Simulation summary

At the r²SCAN+rVV10 level, MoCl5 adsorbed on bare monoclinic ZrO2(-111) (coverage 0.75 per nm², intact) (remark: at best metastable, as a reacted form is lower in r2SCAN+rVV10) shows a shortest bond from adsorbate Cl to surface Zr of 2.68 Å, a shortest bond from adsorbate Mo to surface O of 1.79 Å and a largest change in Mo-Cl bond length on adsorption of 0.305 Å.